Pt2SnGe2(0001) surface (P63/mmc, No. 194), sites: 2 by the study of adsorption in the RPA (on RPBE's orbitals and structures) -> RPA site-preference energy of CO (top minus best other site) 0.06 eV
CrGaB(010) surface (Cmcm, No. 63), sites: 2 by the study of adsorption in the RPA (on RPBE's orbitals and structures) -> RPA site-preference energy of CO (top minus best other site) 0.16 eV
Pd5B(010) surface (P21/c, No. 14) by the study of adsorption in the RPA (on RPBE's orbitals and structures) -> RPA site-preference energy of CO (top minus best other site) 0.20 eV
Zr3Ga2N2 (R-3m), (0001) surface, sites: 2 by the study of adsorption in the RPA (on RPBE's orbitals and structures) -> RPA site-preference energy of CO (top minus best other site) -0.14 eV
Ni4GaP (Pmc21), (010) surface by the study of adsorption in the RPA (on RPBE's orbitals and structures) -> RPA site-preference energy of CO (top minus best other site) -0.27 eV, E(top) − E(best other site) for H in the RPA 0.32 eV
Mg4NbRh4Ga (Cmmm), (010) surface, sites: 2 by the study of adsorption in the RPA (on RPBE's orbitals and structures) -> RPA site-preference energy of CO (top minus best other site) 0.11 eV
Ti2TaGa2C2(0001) surface (P-3m1, No. 164), sites: 2 by the study of adsorption in the RPA (on RPBE's orbitals and structures) -> RPA site-preference energy of CO (top minus best other site) -0.18 eV
Ta2NbN3 (P-62m), (10-11) surface, sites: 2 by the study of adsorption in the RPA (on RPBE's orbitals and structures) -> RPA site-preference energy of CO (top minus best other site) -0.05 eV
TiRh3Al2(001) surface (Cmme, No. 67), sites: 2 by the study of adsorption in the RPA (on RPBE's orbitals and structures) -> RPA site-preference energy of CO (top minus best other site) -0.21 eV
ZrNbGa4 (C2/m), (001) surface, sites: 2 by the study of adsorption in the RPA (on RPBE's orbitals and structures) -> RPA site-preference energy of CO (top minus best other site) -0.49 eV
TiMoGa2Ge2(311) surface (F222, No. 22), sites: 2 by the study of adsorption in the RPA (on RPBE's orbitals and structures) -> RPA site-preference energy of CO (top minus best other site) 0.17 eV
NiPdAl2 (P4/mmm), (102) surface, sites: 2 by the study of adsorption in the RPA (on RPBE's orbitals and structures) -> RPA site-preference energy of CO (top minus best other site) -0.39 eV
Zr2IrAu3(100) surface (Amm2, No. 38), sites: 2 by the study of adsorption in the RPA (on RPBE's orbitals and structures) -> RPA site-preference energy of CO (top minus best other site) 0.12 eV
ordered Hf0.25Ti0.75Ir(101) surface (I4/mmm, No. 139), sites: 2 by the study of adsorption in the RPA (on RPBE's orbitals and structures) -> RPA site-preference energy of CO (top minus best other site) 0.08 eV
ScMg4NbRh4(010) surface (Cmmm, No. 65), sites: 2 by the study of adsorption in the RPA (on RPBE's orbitals and structures) -> RPA site-preference energy of CO (top minus best other site) 0.16 eV
TiW2Au (P42/mmc), (001) surface by the study of adsorption in the RPA (on RPBE's orbitals and structures) -> RPA site-preference energy of CO (top minus best other site) 0.37 eV